First-principles data

crystal & symmetry & case & method & remark & result \\
\hline
PdNi & No. 156 & (11-20) surface plane, 5.3 Å slab & HSE06 & doubtful: the run may have ended in a false, metastable or unconverged electronic or spin state & average DOS within approximately ±0.2 eV of the Fermi level 0.234 states/eV per atom; spin polarisation of the electronic states near the Fermi level -16.14 %; highest spin moment of any atom 1.257 Bohr magnetons \\
La2Sc2Sb2P & No. 139 & (100) surface plane, 4.8 Å slab & r2SCAN+SOC & - & average DOS within approximately ±0.2 eV of the Fermi level 1.164 states/eV per atom \\
In5Sn2 & C2/m & (001) surface, 22.1 Å film & HSE06 & doubtful & average DOS within approximately ±0.2 eV of the Fermi level 0.425 states/eV per atom \\
Hf4MnFe3 & P4/mmm & (110) surface, 11.0 Å film & PBEsol & - & average DOS within approximately ±0.2 eV of the Fermi level 0.799 states/eV per atom; spin polarisation of the electronic states near the Fermi level -42.51 %; highest spin moment of any atom 2.760 Bohr magnetons \\
Li2CaGe & No. 225 & (110) surface plane, 13.9 Å slab & PBEsol & - & average DOS within approximately ±0.2 eV of the Fermi level 0.144 states/eV per atom \\
AgIn4 & No. 87 & - & LDA (VWN) & - & average DOS within approximately ±0.2 eV of the Fermi level 0.464 states/eV per atom \\
Ti2MnIn & No. 123 & (110) surface plane, 4.3 Å slab & WC & - & average DOS within approximately ±0.2 eV of the Fermi level 0.939 states/eV per atom \\
Au3Cu & No. 47 & (110) surface plane, 8.1 Å slab & vdW-DF-cx & - & average DOS within approximately ±0.2 eV of the Fermi level 0.363 states/eV per atom \\
Mg2Pt & No. 140 & (101) surface plane, 18.9 Å slab & PBEsol & doubtful & average DOS within approximately ±0.2 eV of the Fermi level 0.336 states/eV per atom \\
PdAu2Zn6 & No. 12 & (001) surface plane, 7.8 Å slab & mBEEF & - & average DOS within approximately ±0.2 eV of the Fermi level 0.289 states/eV per atom \\
Ir2Co & No. 12 & (100) surface plane, 14.0 Å slab & r2SCAN+rVV10 & - & average DOS within approximately ±0.2 eV of the Fermi level 1.010 states/eV per atom; spin polarisation of the electronic states near the Fermi level -12.53 %; highest spin moment of any atom 2.130 Bohr magnetons \\
Sc5Fe & No. 12 & (110) surface plane, 12.2 Å slab & HSE06 & - & average DOS within approximately ±0.2 eV of the Fermi level 0.877 states/eV per atom \\
Ba5Mg4Ga & No. 123 & (110) surface plane, 8.8 Å slab & HSE06 & - & average DOS within approximately ±0.2 eV of the Fermi level 0.885 states/eV per atom \\
AuCu3-type YbIn3 & - & (111) surface plane, 5.3 Å slab & PBEsol & doubtful & average DOS within approximately ±0.2 eV of the Fermi level 0.757 states/eV per atom \\
Y6Ga2Al & No. 189 & (10-10) surface plane, 13.5 Å slab & PBEsol & - & average DOS within approximately ±0.2 eV of the Fermi level 1.336 states/eV per atom \\
La2InGa & Fm-3m & (110) surface, 13.5 Å film & PBEsol & - & average DOS within approximately ±0.2 eV of the Fermi level 0.836 states/eV per atom \\
RhPtGe & No. 216 & (110) surface plane, 6.1 Å slab & LDA & - & average DOS within approximately ±0.2 eV of the Fermi level 0.872 states/eV per atom \\
HfZr2Co3 & No. 164 & (10-10) surface plane, 11.5 Å slab & r2SCAN & - & average DOS within approximately ±0.2 eV of the Fermi level 0.565 states/eV per atom; spin polarisation of the electronic states near the Fermi level 25.92 %; highest spin moment of any atom 1.532 Bohr magnetons \\
Ta2Ru3Al & No. 123 & - & r2SCAN+rVV10 & - & average DOS within approximately ±0.2 eV of the Fermi level 0.747 states/eV per atom \\
Au6InSn3 & No. 36 & (110) surface plane, 13.9 Å slab & optB88-vdW & - & average DOS within approximately ±0.2 eV of the Fermi level 0.362 states/eV per atom \\
PdAg3 & Pmmn & - & BLYP & - & average DOS within approximately ±0.2 eV of the Fermi level 0.260 states/eV per atom \\
CaPt4Ge2 & P42/mnm & (001) surface, 3.9 Å film & r2SCAN & - & average DOS within approximately ±0.2 eV of the Fermi level 0.542 states/eV per atom \\
Ru4GeSi3 & No. 123 & (110) surface plane, 8.3 Å slab & PBEsol & - & average DOS within approximately ±0.2 eV of the Fermi level 0.438 states/eV per atom \\
HfV2SnS8 & No. 6 & two-dimensional crystal, thickness of 2 layers & r2SCAN & - & average DOS within approximately ±0.2 eV of the Fermi level 0.316 states/eV per atom; spin polarisation of the electronic states near the Fermi level 93.27 %; highest spin moment of any atom 1.238 Bohr magnetons \\